{"formula": "orthorhombic LiLa4CuO8", "sg": "Cmmm", "case": "p-type carriers", "xc": "HSE06+SOC", "Seebeck coefficient at 600 K (doping 1e+18 per cm³) [μV/K]": 747, "Seebeck coefficient at 600 K (doping 1e+19 per cm³) [μV/K]": 549, "Seebeck coefficient at 600 K (doping 1e+20 per cm³) [μV/K]": 351, "Seebeck coefficient at 600 K (doping 1e+21 per cm³) [μV/K]": 161}
{"formula": "tetragonal LaAuSb2", "sg": "P4/nmm", "case": "p-type carriers", "xc": "r2SCAN+SOC", "remark": "The undoped crystal's own electrons and holes change the coefficient by 10 μV/K or more up to 10²¹ per cm³ at 300 K, up to 10²¹ at 600 K and up to 10²¹ at 900 K, and the second set's often at heavier doping and lower temperature too. Those values, of which some even have their sign reversed, hang on the overlap, and on giving electrons and holes the same relaxation time. r2SCAN can close a real gap. HSE06 gives these bands no gap", "Seebeck coefficient at 600 K (doping 1e+18 per cm³) [μV/K]": -20, "Seebeck coefficient at 600 K (doping 1e+20 per cm³) [μV/K]": -22}
{"formula": "KInBr3", "sg": "P-3", "case": "electrons", "xc": "r2SCAN+SOC", "Seebeck coefficient at 600 K (doping 1e+21 per cm³) [μV/K]": -27}
{"formula": "orthorhombic YPtGe2", "sg": "Immm", "case": "electron carriers", "xc": "r2SCAN+SOC", "remark": "The undoped crystal's own electrons and holes change the coefficient by 10 μV/K or more up to 10²¹ per cm³ at 300 K, up to 10²¹ at 600 K and up to 10²¹ at 900 K, and the second set's often at heavier doping and lower temperature too. Those values, of which some even have their sign reversed, hang on the overlap, and on giving electrons and holes the same relaxation time. HSE06 gives these bands no gap", "Seebeck coefficient at 600 K (doping 1e+20 per cm³) [μV/K]": 4}
{"formula": "Li2BaCd2Ge2", "sg": "R-3m", "case": "holes", "xc": "HSE06+SOC", "Seebeck coefficient at 600 K (doping 1e+21 per cm³) [μV/K]": -3}
{"formula": "2H-GaS", "case": "p-type carriers", "xc": "HSE06+SOC", "Seebeck coefficient at 600 K (doping 1e+21 per cm³) [μV/K]": 58}
{"formula": "orthorhombic Ag2O3", "sg": "Fdd2", "case": "p-type carriers", "xc": "HSE06+SOC", "Seebeck coefficient at 600 K (doping 1e+18 per cm³) [μV/K]": 761, "Seebeck coefficient at 600 K (doping 1e+19 per cm³) [μV/K]": 562, "Seebeck coefficient at 600 K (doping 1e+20 per cm³) [μV/K]": 368, "Seebeck coefficient at 600 K (doping 1e+21 per cm³) [μV/K]": 193}
{"formula": "orthorhombic AuTe2Cl", "sg": "Cmcm", "case": "p-type carriers", "xc": "r2SCAN+SOC", "remark": "The undoped crystal's own electrons and holes change the coefficient by 10 μV/K or more up to 10²⁰ per cm³ at 300 K, up to 10²⁰ at 600 K and up to 10²⁰ at 900 K, and the second set's often at heavier doping and lower temperature too. Those values, of which some even have their sign reversed, hang on the overlap, and on giving electrons and holes the same relaxation time. r2SCAN can close a real gap. HSE06 gives these bands no gap", "Seebeck coefficient at 600 K (doping 1e+18 per cm³) [μV/K]": -4}